| Formula | Theory | log₁₀ of the valence-band hole concentration in cm⁻³ | log10(compensating charge concentration [cm^-3]) | Dopant chemical potential relative to saturation [eV] |
|---|---|---|---|---|
| aluminum-doped 4H-SiC with a doping concentration of 10^20.25 cm⁻³, grown at 2200 °C and anion share 1 | HSE06 defect energies in mass action | 19.29 | 17.41 | -0.0486 |